SevenNet-0 (machine-learned potential) run on hexagonal Mg3Pt2PdGa3 in P-62m (remark: doubtful: it relaxed to a cell whose proportions differ from the given one's by over 8%) finished: elastic constant C44 = 27.25 GPa, Poisson's ratio (Hill average) = 0.411, longitudinal speed of sound in a polycrystal = 3.446 km/s, transverse speed of sound in a polycrystal = 1.337 km/s, elastic Debye temperature = 175.4 K